Calculated properties

Q: What does DFT (r2SCAN) give for tetragonal PtZnIn4 in P4/mmm?
A: The ε_2^inter(0.5 eV) is 50, the ε_2^inter(0.75 eV) is 40, the ε_2^inter(1 eV) is 38, the ε_2^inter(1.25 eV) is 31, the ε_2^inter(1.5 eV) is 25 and the ε_2^inter(2 eV) is 24.

Task: estimate the r2SCAN shifted to the HSE06 gap result for monoclinic NaBaBS3 in C2/m.
Answer: refractive index at 33° from [001] at a wavelength of 589 nm 1.97, index of refraction for b-polarized light (589 nm) 2.24 and refractive index at 589 nm in a direction 20° from the a axis 2.24

Q: What does DFT (r2SCAN) give for orthorhombic CrPd3Au4 in Immm?
A: The elastic stiffness constant C44 is 56.8 GPa, the elastic stiffness constant C55 is 57.2 GPa and the elastic stiffness constant C66 is 74.9 GPa.

Task: estimate the r2SCAN+rVV10 result for cubic K12O3SI4 in Im-3m.
Answer: formation energy per atom -1.41 eV per atom

Q: What does DFT (r2SCAN) give for monoclinic Ag3Zn in C2/m?
A: The ħω_p is 8.45 eV, the Fermi velocity v_F (rms) is 13.3 ×10⁵ m/s, the ρλ is 9.48 ×10⁻¹⁶ Ω m², the minimum unscreened plasma frequency is 8.27 eV, the maximum plasma energy ħω_p is 8.64 eV and the electrical resistivity times electron mean free path (ρ·λ) for transport along the best axis is 9.20 ×10⁻¹⁶ Ω m².

Q: What does DFT (r2SCAN) give for orthorhombic Ca2CuAl2 in Immm?
A: The ε_2^inter(0.5 eV) is 38, the ε_2^inter(0.75 eV) is 25, the ε_2^inter(1 eV) is 31, the ε_2^inter(1.25 eV) is 40, the ε_2^inter(1.5 eV) is 23 and the ε_2^inter(2 eV) is 10.

Task: estimate the DFT (r2SCAN) result for Sr2Pt4Al3Sn in P-4m2.
Answer: nearest-neighbour bond length d(Pt–Al) 2.50 angstrom, nearest-neighbour bond length d(Pt–Sn) 2.65 angstrom and nearest-neighbour bond length d(Sr–Pt) 3.31 angstrom

Task: estimate the DFT (r2SCAN) result for rhombohedral Zr2Rh3Sn2 in R3m.
Answer: bulk elastic modulus 162 GPa